Calculated properties

crystal; space group; method; result
Ca2MgIrO6; C2/m; r²SCAN + spin-orbit coupling; "magnetocrystalline anisotropy energy per unit volume 2.74 MJ/m³; MAE 2.0 meV per magnetic atom"
Fe4Pd5Au; P4/mmm, No. 123; r²SCAN + spin-orbit coupling; "magnetocrystalline anisotropy energy per unit volume -0.027 MJ/m³; MAE -0.0060 meV per magnetic atom"
MnGeSe3; R-3, No. 148; r²SCAN + spin-orbit coupling; "magnetocrystalline anisotropy energy per unit volume -1.94 MJ/m³; MAE -1.4 meV per magnetic atom"
Mg2FeRh4Sn; P4/mmm, No. 123; r²SCAN + spin-orbit coupling; "magnetocrystalline anisotropy energy per unit volume -0.25 MJ/m³; MAE -0.18 meV per magnetic atom"
CrNb3Se6; P6322; r²SCAN + spin-orbit coupling; "magnetocrystalline anisotropy energy per unit volume -0.43 MJ/m³; MAE -0.54 meV per magnetic atom"
MnNi12Cu3; P4/mmm, No. 123; r²SCAN + spin-orbit coupling; magnetocrystalline anisotropy energy per unit volume -0.19 MJ/m³
CoPd; Pmma; r²SCAN + spin-orbit coupling; "magnetocrystalline anisotropy energy per unit volume 0.67 MJ/m³; MAE 0.11 meV per magnetic atom; μ₀H_a 1.6 T; κ (magnetic hardness) 0.85; theoretical (BH)_max 229 kJ/m³"
MnNiP; P-62m, No. 189; r²SCAN + spin-orbit coupling; "magnetocrystalline anisotropy energy per unit volume 0.36 MJ/m³; MAE 0.079 meV per magnetic atom"